We ran DFT-LDA on Ti6W3Ni2Pd (space group Immm, orthorhombic) (remark: doubtful: it includes the strain energy of another functional's geometry) and found that its energy of mixing from Ti2WNi and Ti2WPd in the Fm-3m structure is 2.216 meV/atom.